Calculated properties

According to DD-PBE0 on HSE06 geometries, W on Al's site in wurtzite AlN in P63mc (charge +1, spin 1, about C3v symmetry, nucleus: W with 5 N at 1.97 to 2.72 Å, part of the defect and with the most spin) has a local spin population from Voronoi analysis of 1.446 electrons.

According to PBEsol on HSE06 geometries, a Be atom occupying a C lattice site (Be_C) in 4H-SiC (4H polytype, charge +3, spin 1/2, on the quasi-cubic site of C, about C1 symmetry, nucleus: Si with 3 C at 1.82 to 1.89 Å and 1 Be at 2.24 Å, 3.4 Å from the atom with the most spin) (remark: the isotropic part lacks core polarization) has an A_iso(²⁹Si) of -102 MHz and a ²⁹Si dipolar hyperfine coupling T (A∥ = a_iso + 2T) of -22.8 MHz.

According to binary-encounter-Bethe (BEB) theory on G0W0 levels//ωB97X-D3(BJ), gaseous Cd(OH)2 (name: dihydroxocadmium) (remark: not checked against measurements) has a total ionization cross section at an incident electron energy of 100 eV of 8.88 Å², a total ionization cross section at an incident electron energy of 200 eV of 7.72 Å², a total ionization cross section at an incident electron energy of 500 eV of 4.92 Å² and a total ionization cross section at an incident electron energy of 1000 eV of 3.09 Å².

According to HISS, V_Al near the Al2O3/Al0.25Ga0.75N(0001) interface (0.8 Å into the Al0.25Ga0.75N from interface 1 (Ga-face (0001) Al0.25Ga0.75N against Al2O3), site bonded to 3 N + 1 O) (remark: one site in one model; a metastable level in HSE06; a broken-symmetry spin state; the same calculation in HSE06 missed its lab check) has a 0/-1 trap level above the Al0.25Ga0.75N valence band edge of 1.67 eV.

At the harmonic transition-state theory on RPBE//rev-vdW-DF2 level, the reaction NH3* + F* → NH2* + HF* on Hf/N-terminated HfN(100) (remark: freeing the products takes more than this barrier; the path's real top is probably higher; only an estimate, as no saddle converged; a reactant or product has no intact minimum) shows a log10 k_fwd (s⁻¹ per site, unit coverages) at 200 °C of -4.7, a log10 k_fwd (s⁻¹ per site, unit coverages) at 300 °C of -1.7 and a log10 k_fwd (s⁻¹ per site, unit coverages) at 400 °C of 0.4.

According to r²SCAN, a Cd atom occupying a Ca lattice site (Cd_Ca) in α-CaF2 has a Bader charge on Cd for defect charge state q = 0 of 1.53 e and a Bader charge on Cd for defect charge state q = -2 of 0.22 e.

At the r²SCAN level, substitutionally Ce-doped Zn2SnO4 (P4122) (6.25% of Zn sites, 1.5×10²¹ cm⁻³) (neutral dopant in a periodic supercell, site coordinated by 4 O, undoped r2SCAN lattice parameters, site symmetry 2, without SOC) (remark: not checked against measurements) shows a penetration of the Fermi level into the conduction band of the impurity-free host with as many electrons in a uniform positive background of 1.388 eV.

At the rev-vdW-DF2 level, CH4(a) → CH3(a) + H(a) on Si-terminated NbSi2(10-12) predosed to a coverage of 3.9 Cl atoms/nm² (in-plane cell area 1.53 nm²) shows a breaking C-H bond distance at the TS of 1.65 Å, an imaginary frequency of the transition state (magnitude, rigid slab) of 749 cm⁻¹, a net Bader charge of the adsorbate at the transition state of -0.57 e and a ZPE correction to the forward barrier of -0.11 eV.

At the rev-vdW-DF2 level, the band of the C-H stretch of CH3 bonded to In and Mo (the lower in wavenumber of 2 such; one mode per cell) at the reacting site after the step InMe3 → InMe2* + Me* on pristine Mo(110) (in-plane cell area of 1.1 nm²) (remark: the product may have lower forms) shows an average length of the bonds undergoing the stretching vibration of 1.143 Å.

According to transition-state theory on HSE06-D3(BJ)//r2SCAN+rVV10, the ligand transfer F* + Al(C2H5)3 → C2H5* + AlF(C2H5)2, which hands C2H5 to a top Al atom (originally bonded to 2 O and 2 F) on a-Al2O3 surface, F surface density 7.2 nm⁻² (surface area of 1.11 nm² per cell) (remark: r2SCAN+rVV10 missed its lab check on barriers; a higher saddle may lie on the way; one patch of a glass that a learned potential made; the products lie above the transition state; the surface is metastable, as it has a lower form) has a log10(k/s⁻¹) from the adsorbed state at 150 °C of 4.8, a log10(k/s⁻¹) from the adsorbed state at 250 °C of 6.3 and a log10(k/s⁻¹) from the adsorbed state at 350 °C of 7.2.

According to ωB97M-V//ωB97X-D3(BJ), the gas-phase dissociative electron attachment e⁻ + Co(NH2)(iPr-amd) → Co(iPr-amd) + NH2⁻ (iPr-amd: N,N'-diisopropylacetamidinato) (remark: not checked against measurements) has a minimum energy thermochemically required for the reaction at 0 K of 2.98 eV.

At the r2SCAN on HSE06 geometries level, the Nb-O pair (Nb_Hf–O_i) in monoclinic HfO2 (charge -2, spin 1/2, about C1 symmetry, nucleus: Hf with 8 O at 2.07 to 2.53 Å, 3.37 Å from the atom with the most spin) (remark: hardly checked against measurements for such a metal; the isotropic part lacks core polarization) shows an isotropic component of the ¹⁷⁷Hf hyperfine tensor of 21.6 MHz and a ¹⁷⁷Hf dipolar HFC A_dip (A∥ = A_iso + 2A_dip) of -0.42 MHz.

According to r²SCAN, an O atom (bonded to 3 Ga; 2.39 Å from the defect) at interstitial H (charge -1; as H on metal; nearest metals Ga at 1.6 Å, Ga at 2.2 Å, Ga at 2.6 Å, In at 2.8 Å and Ga at 3.1 Å) in amorphous In-Ga-O with In:Ga = 1:2 (remark: such values missed their lab check; a learned potential made the glass; usually not the lowest form at this charge) has a C_Q (e²qQ/h) of ¹⁷O of 4.86 MHz and an asymmetry parameter of the nuclear quadrupole interaction of 0.84.

According to r2SCAN-D4/SMD//B3LYP-D4 with no outer waters and a literature proton hydration energy, the aqueous [TiF3(H2O)3]⁺/[TiF3(H2O)3] redox couple (remark: the same calculation in ωB97M-V/SMD missed its lab check; the method's mean absolute error on like measurements is 0.26 V) has a standard redox potential (vs. SHE) of -0.44 V.

According to r²SCAN, heavily Bi-doped diamond (Fd-3m, doping concentration 5.5 × 10²¹ cm⁻³, 3.12% of C lattice sites) (periodic neutral impurities, r2SCAN lattice of the undoped host, spin-orbit coupling neglected) (remark: not checked against measurements; its carriers are neither clearly free nor bound) has a Ē(Bi p, VB) − E_VBM of -1.58 eV, a bottom of the Bi p level in the valence band (above the valence band edge) of -1.90 eV, a top of the Bi p level in the valence band above the valence band edge of -1.17 eV, a filling of the valence-band Bi p level of 100 % and a share on Bi of the Bi p level in the valence band of 27 %.

According to r2SCAN+rVV10//rev-vdW-DF2, O3 on ruthenium(0001) with a Me-amd precoverage of 3.1 per nm² (1.59 nm² cell, Me-amd: N,N'-dimethylacetamidinate) (remark: the same calculation in rev-vdW-DF2 missed its lab check on clean surfaces; includes a transfer of charge that depends on the cell, and is probably overstated; an adsorbed state may be short-lived; only a state on top of the layer, and a chemisorbed one may have been missed; it may split as it lands) has a ΔE_ads (negative for stable adsorption) of -1.94 eV.

At the r2SCAN on r2SCAN+rVV10 geometries level, a surface Ta atom (bonded to 10 Ta, and to 2 C and O of the adsorbate; level with the adsorbate-free surface's top heavy atom) beside the adsorbed product of the step Mo(CO)6 → Mo(CO)5* + CO* on bare Ta(110) surface (adsorbate coverage of 0.81 per nm²) (remark: the product may have lower forms) shows a ground-state Bader charge of Ta of 0.75 e and a Bader atomic charge q(Ta) in the core-hole final state, hole charge counted of 0.05 e.

At the ωB97M-V/SMD//B3LYP-D4 level, the first transition state in the wet etching of TiO2 by F⁻(aq), modeled as Ti-O bond breaking in the Ti(OH)3-OTi(OH)3 cluster (2 further explicit waters, etchant at 1 mol/L, a path on which the metal first binds the new group; at this point: Ti-F forms) shows a Ti–O(leaving group) Wiberg bond index of 0.92, an IAO-derived charge of the titanium center of 1.50 e, an intrinsic atomic orbital (IAO) charge of the departing oxygen of -0.78 e and a Wiberg bond index of the forming Ti–F bond of 0.09.

According to a mean-field microkinetic model on r2SCAN+rVV10//rev-vdW-DF2 (worse than guessing on published processes), thermal ALD of RuAl on Al/Ru-terminated RuAl(110) from Ru(chd)(CO)3, then AlH3(N(CH3)3) (doses: 10 Pa for 2 s then 100 Pa for 10 s, with 5 s purges, chd: 1,3-cyclohexadiene) (remark: this model missed its lab check; growth from the precursor alone may be false; the model has no sink for the precursor's carbon, so any that stays limits growth; the slab's lower magnetic state isn't used; unlimited, CVD-like growth from an endless supply of gas, off the film's composition, with solid C favoured; the amount may depend on the film's assumed reach; the co-reactant alone keeps depositing its own metal) has a net Al GPC at 300 °C of 1.2e+07 atoms/nm² and a net Ru GPC at 300 °C of 91 atoms/nm².

According to PBEsol, polar orthorhombic (Pca21) Hf0.75Zr0.25O2 with Si on 3.12% of the cation sites (stress-free, one quasi-random Hf23Zr8SiO64 cell, uniform polarization reversal with oxygen crossing the cation planes, through Pbcm) (remark: the same calculation in r2SCAN+rVV10 missed its lab check; real films switch at far lower fields) has an intrinsic coercive field for forward switching, from the steepest slope of the energy path of 22.3 MV/cm and an intrinsic Ec from the steepest slope of the path (backward) of 18.9 MV/cm.

According to LAK on r2SCAN geometries, an O atom (bonded to 4 Zn; 3.84 Å from the defect) at interstitial H (charge -1; as H on metal; nearest metals In at 1.8 Å, Zn at 2.7 Å, In at 2.8 Å, Zn at 2.9 Å and Zn at 2.9 Å) in amorphous In-Zn-O with In:Zn = 1:5 (remark: such values missed their lab check; a learned potential made the glass; usually not the lowest form at this charge; includes a lasting rearrangement of the glass) has a C_Q (e²qQ/h) of ¹⁷O of 2.62 MHz.

According to G0W0@r2SCAN + r2SCAN relaxation energies, a Nb atom occupying a C lattice site (Nb_C) in Si2CN4 in Aea2 (remark: less sure for a partly filled d or f shell; the carriers may be the host's own; a charge may not be stable; the host's gap may be too narrow; not converged with the cell's size; not checked against measurements) has a transition level ε(-1/-2) measured from the VBM of 5.23 eV.

At the r2SCAN+rVV10 level, a bilayer of H-WSTe (Te-W-S from the bottom) on H-WSTe (S-W-Te from the bottom) in AbA BcB stacking (atomic planes listed from the bottom, A/B/C for anions and a/b/c for cations) (remark: not checked against measurements) shows a valence band edge Ev at the zone centre relative to the vacuum above the top surface of -5.878 eV, a projected weight of the highest-energy valence band state on layer 1 from the bottom of 43 %, a projected weight of the highest-energy valence band state on layer 2 from the bottom of 57 %, an E_CBM(0.59 Γ→K) − E_vac (top side) of -4.677 eV, a layer 1 contribution to the CBM (layers counted from the bottom) of 57 % and a layer 2 contribution to the CBM (layers counted from the bottom) of 43 %.

According to r2SCAN+rVV10, an Ir atom occupying a Ge lattice site (Ir_Ge) in ordered GeSe0.25S0.75 in P-1 (ordered alloy, Wyckoff position 2i with 2 S and 1 Se neighbors at an average distance of 2.48 Å) has a nearest-neighbour Ir–S distance, charge state -2 of 2.32 Å, an off-center distance of the Ir dopant, charge state -2 of 0.91 Å, a nearest-neighbour Ir–S distance, charge state -3 of 2.33 Å and an off-center distance of the Ir dopant, charge state -3 of 0.93 Å.

According to r2SCAN+rVV10, an isolated W adatom at a close-packed step edge of Pd(100) (remark: this method missed its lab check on metal adatoms; the adatom is metastable, as it's lower once it enters or rearranges the surface; the slab's magnetism may be an artefact) has an adsorption energy at the step foot, relative to the free atom (negative = bound) of -7.024 eV.

At the DD-PBE0 on HSE06 geometries level, P on Si's site next to P on Si's site in Si2N2O in Cmc21 (charge -1, spin 1/2, about C1 symmetry, nucleus: P with 3 N at 1.53 to 1.69 Å and 1 O at 1.59 Å, part of the defect, 4.84 Å from the atom with the most spin) (remark: this charge is never the stable one; the isotropic part lacks core polarization) shows an isotropic ³¹P hyperfine coupling constant of -0.27 MHz and a dipolar ³¹P hyperfine coupling T (A∥ = A_iso + 2T) of 0.24 MHz.

At the r2SCAN+rVV10//rev-vdW-DF2 level, the reaction Cu(Me-amd)* → Cu(CH3NC(CH3)NCH2)* + H* on Al-terminated θ-CuAl2(001) precovered with 21.9 Cu per nm² (1.46 nm² cell, Me-amd: N,N'-dimethylacetamidinate) (remark: the same calculation in rev-vdW-DF2 missed its lab check on clean surfaces' barriers; the layer has a lower arrangement that the search missed; the surface itself rearranges; counts from the reactant's rearranged layer; the top may be too high, as its layer is in a higher form than the reactant's; the layer is metastable; the clean surface was searched harder than the layer; the clean surface's value is doubtful) shows a ΔΔE_TS (covered − clean, each vs. gas phase) of 0.03 eV.

At the r²SCAN level, a Ga atom (bonded to 4 O at 1.84 to 1.86 Å) in amorphous Ga-Zn-O with Ga:Zn = 1:1 (melt-quench model no. 8, without defects) (remark: such values missed their lab check; a learned potential made the glass) shows a C_Q(⁷¹Ga) of 8.4 MHz and an asymmetry parameter of the nuclear quadrupole interaction of 0.37.

At the PBEsol level, the band of the bend of OH bonded to Ga (the higher in wavenumber of 2 such; one mode per cell) at the reacting site before the step O-H* + O-AlCl2* → (O)2AlCl* + HCl (earlier: AlCl3 monomer binds at O-H and loses Cl as HCl) on amorphous InGaZnO4 surface carrying 6.9 × 10¹⁴ OH/cm² (in-plane cell area of 1.2 nm²) (remark: not checked against measurements; one small patch, and a learned potential made the glass; other bonds also changed, which the equation doesn't show; rough, from few k-points) shows an absolute IR intensity A per cell (E ∥ surface, both directions summed) of 160 km/mol.

According to r²SCAN, Zr solute atom at the [001] symmetric tilt Σ5 (210) grain boundary in face-centred cubic Rh (Rh substitutional site, 2.8 Å off the boundary plane, 1 solute/0.81 nm²) (remark: this method missed its lab check) has a segregation energy relative to a substitutional site in bulk Rh (negative = favorable segregation) of -0.21 eV.

According to r2SCAN+rVV10, an Al atom (bonded to 2 C and Cl, and to O of the surface) of intact adsorbed AlEt2Cl on α-cristobalite SiO2(101) with 4.9 single silanols per nm² (coverage 0.61 per nm²) has a shortest Al-C bond distance of 1.95 Å, a length of the longest aluminum–carbon bond of 1.97 Å, a d_Al-Cl of 2.22 Å, an interatomic distance of the Al-O bond (adsorbate to substrate) of 1.94 Å and a perpendicular height above the outermost heavy atom of the adsorbate-free substrate of 1.8 Å.

According to r²SCAN, an O atom (neighbours Zn at 2.05 Å (which has 4 O), In at 2.21 Å (5 O), In at 2.22 Å (5 O), In at 2.27 Å (5 O); 1.64 Å from the defect) at an O vacancy (charge +2; the missing O was bonded to 2 In and 1 Zn; nearest metals Zn at 1.9 Å, In at 2.2 Å, In at 2.3 Å, In at 3.2 Å and In at 3.5 Å) in amorphous oxide with a metal composition of In:Ga:Zn = 10:1:1 (remark: such values missed their lab check; a learned potential made the glass) has a C_Q (e²qQ/h) of ¹⁷O of -2.07 MHz and an asymmetry parameter of the nuclear quadrupole interaction of 0.58.